| Crystal | System | Theory | Remark | Result |
|---|---|---|---|---|
| clean TiN(100) | reaction GaCl3 → GaCl2* + Cl* at a full inhibitor layer of butanethiol (bound by BuSH → C4H9S* + ½ H2; 5.6 per nm²), less one molecule per cell,, supercell area of 1.78 nm² | r2SCAN+rVV10 | not checked against measurements; other bonds change too; the reference layer relaxed to a lower form | reaction energy (from the separated reactants to the adsorbed products) -1.73 eV |
| Mo(110)-(2×1)-O (0.5 ML, threefold hollow sites) | reaction Ru(EtCp)2 → C14H17Ru* + H* (by C-H scission, with the H going to the surface's O; Ru(EtCp)2 = bis(ethylcyclopentadienyl)ruthenium), supercell area of 1.12 nm² | r2SCAN+rVV10 | crowded by its periodic images | H-O distance at the transition state (a bond that the reaction forms) 1.76 Å; C-H distance at the transition state (a bond that the reaction breaks) 1.69 Å; lower bound on the transition state's imaginary frequency 425 cm-1 |
| amorphous HfO₂ with 6.7 OH/nm² | reaction O-H* + HfCpCl3 → O-Hf(C5H5)Cl2* + HCl (HfCpCl3 = trichloro(cyclopentadienyl)hafnium) at a full inhibitor layer of butanethiol (bound by BuSH + OH* → C4H9S* + H2O; 3.3 per nm²), less one molecule per cell,, 1.19 nm² surface unit cell, gas-phase pressure of 10 Pa | transition-state theory on r2SCAN+rVV10 | not checked against measurements; one patch of a glass that a learned potential made; with estimated vibrations | log10 of the rate constant of desorption of the gaseous product in s⁻¹ (250 °C) 12.2; log10 of the reaction probability per collision (250 °C) -0.1 |
| amorphous SiO₂ with 4.1 OH/nm² | reaction O-[C6H15Si]* + Ru(EtCp)2 → O-Ru(EtCp)* + [C6H15Si]EtCp (Ru(EtCp)2 = bis(ethylcyclopentadienyl)ruthenium) at a full inhibitor layer of (tert-butyl)(dimethylamino)dimethylsilane (bound by SiMe2(tBu)(NMe2) + H* → SiC6H15* + C2H7N; 2.1 per nm²), 1.45 nm² surface unit cell, gas-phase pressure of 10 Pa | transition-state theory on optB88-vdW//r2SCAN+rVV10 | not checked against measurements; from a constrained structure, not a true saddle; one patch of a glass that a learned potential made; the slab has a lower form; with estimated vibrations | log10 of the rate constant of the reaction from the adsorbed state in s⁻¹ (250 °C) -48.6 |
| clean (110) surface of tungsten | TaCl5 adsorbed on a full inhibitor layer of butanethiol (bound by BuSH → C4H9S* + ½ H2; 6.1 per nm²), 1.48 nm² surface unit cell, gas-phase pressure of 10 Pa | transition-state theory on r2SCAN+rVV10 | not checked against measurements; with estimated vibrations | log10 of the equilibrium fractional coverage by the intact molecule, ignoring reactions (400 °C) -8.6 |
| amorphous MoO3 with 4.1 OH per nm² (a model of molybdenum's native oxide), carrying the product of Mo(MeCp)(CO)2(NO) → Mo(MeCp)(CO)(NO)* + CO | H2 adsorbed, supercell area of 1.46 nm² | transition-state theory on optB88-vdW//r2SCAN+rVV10 | not checked against measurements; one patch of a glass that a learned potential made; the precursor's own reaction is doubtful | log10 of the rate constant of molecular desorption in s⁻¹ (250 °C) 13.0; log10 of the rate constant of molecular desorption in s⁻¹ (350 °C) 13.0; log10 of the rate constant of molecular desorption in s⁻¹ (450 °C) 13.0 |
| bare Ru(0001) | inhibitor layer of pinacolborane (bound by HBpin → BC6H12O2* + ½ H2), 1.57 nm² cell | r2SCAN+rVV10 | this method missed its lab check on layers' densities and losses | reaction energy per added molecule (from 0 to 0.6 per nm²) -1.46 eV |
| clean (111) surface of copper | reaction Al(iBu)3 → C12H26Al* + H* (by C-H scission; Al(iBu)3 = triisobutylaluminium) at a full inhibitor layer of aniline (bound by aniline → C6H6N* + ½ H2; 5.4 per nm²), 1.48 nm² surface unit cell, gas-phase pressure of 10 Pa | transition-state theory on rev-vdW-DF2//r2SCAN+rVV10 | not checked against measurements; a surface atom is drawn up, over an unknown barrier; an unconfirmed saddle; with estimated vibrations | Arrhenius activation energy of the reaction from the adsorbed state (250 °C) 1.86 eV; log10 of the rate constant of the reaction from the adsorbed state in s⁻¹ (250 °C) -4.6; log10 of the reaction probability per collision (250 °C) -19.1 |
| amorphous Al₂O₃ with 7.2 OH/nm² | reaction [C2H3O2]* + MoO2(acac)2 → acac* + [C2H3O2]MoO2(acac)* (MoO2(acac)2 = bis(acetylacetonato)dioxomolybdenum) at a full inhibitor layer of acetic acid (bound by AcOH + OH* → C2H3O2* + H2O; 5.4 per nm²), supercell area of 1.11 nm² | r2SCAN+rVV10 | not checked against measurements; one patch of a glass that a learned potential made; the reference layer relaxed to a lower form; the slab has a lower form | reaction energy (from the separated reactants to the adsorbed products) 0.35 eV |